Calculated properties

When intergranular diffusion of N along the Σ5 (310)[001] symmetrical tilt boundary in fcc Rh is calculated with RPBE (remark: the same calculation in r2SCAN missed its lab check), the segregation energy from its most stable site in bulk Rh (negative if bound) is -1.18 eV.